Computed values

Task: estimate the PET-OMat-S (machine-learned potential) result for SnNi₅ in P6̄2m, no. 189.
Answer: B_0 175 GPa

Task: estimate the DFT (PBEsol) result for MnV5Cr2 in I4/mmm.
Answer: B_0 233 GPa

Q: What does r2SCAN meta-GGA give for MnNi₂Li in Fm3̄m, no. 225?
A: The B_0 is 115 GPa.

Task: estimate the DFT (PBEsol) result for BaTl₂Se₂O₈ in R3̄m, no. 166.
Answer: B_0 37 GPa

Q: What does HSE06 hybrid DFT give for Li₂Ga₂SiS₆ in Cc, no. 9?
A: The B_0 is 33 GPa.

Task: estimate the r2SCAN meta-GGA result for HfCr2In in P4/mmm (remark: not the ground state).
Answer: B_0 109 GPa

Q: What does PET-OMat-S (machine-learned potential) give for FeCo2Pd in P3m1?
A: The B_0 is 144 GPa.

Task: estimate the DFT (PBEsol) result for Zn₂Al₂N₂SO in Pm, no. 6.
Answer: B_0 125 GPa